Simulation summary

Formula	Symmetry	Case	Functional	Remark	Result
Al4In2As5P	Cm	-	DFT (PBE)	-	ΔE_f -0.41 eV atom⁻¹
(110) ordered Hf0.5Ti0.5Si2 surface	F222	8.5-Å-thick slab	PET-OMat-S (machine-learned potential)	-	specific surface energy 1.94 J/m²
WSe2	-	neutral Se vacancy in a sheet, 36-atom cell	PW91	doubtful	electron affinity χ 3.95 eV
MgCuAl2	-	(001) surface slab, with a thickness of about 14 Å	DFT-LDA	-	work function φ 4.22 eV
SnPtSe2S2	-	ultrathin sheet	MACE-MPA-0 (machine-learned potential)	-	ΔE_mix vs. isostructural 2D SnPtS4 and 2D SnPtSe4 21.33 meV per atom
(100) ordered Ta0.5Nb0.5N surface	Amm2	13.3-Å-thick slab	PET-OMat-S (machine-learned potential)	-	specific surface energy 2.67 J/m²
(11-20) ordered PbS0.5Se0.5 surface	R-3m	8.6-Å-thick slab	DFT (PBE)	-	mean nearest-neighbour distance 2.792 Å; z_max − z_min of the slab's atomic positions 6.491 Å; shortest interatomic distance 2.752 Å
wurtzite BeO	P63mc	neutral beryllium vacancy (V_Be), simulation box of 36 atoms	DFT-LDA	-	total magnetic moment per cell 2 μB; max. atomic spin moment m_s 0.226 μB
lautite (CuAsS)	-	(010) surface, 3.8-Å-thick slab	DFT (PBEsol)	-	mean nearest-neighbour distance 2.209 Å; z_max − z_min of the slab's atomic positions 2.113 Å; shortest interatomic distance 2.189 Å
Al8N2As4SbP	Fmm2	-	DFT (PBEsol)	-	electron effective mass 0.12 m_0
Ba5Sn3	Fmmm	-	DFT (PBEsol)	-	cell parameter a 12.55 Å; lattice parameter b 12.55 Å; unit cell dimension c 16.90 Å
ZnAl2O4 spinel	Fd-3m	substitutional magnesium impurity at the zinc site (Mg_Zn), on 1 of 4 sublattice sites	HSE06 hybrid DFT	-	calculated widest DOS gap near the Fermi level E_F 6.397 eV; calculated E_LUMO − E_HOMO 6.397 eV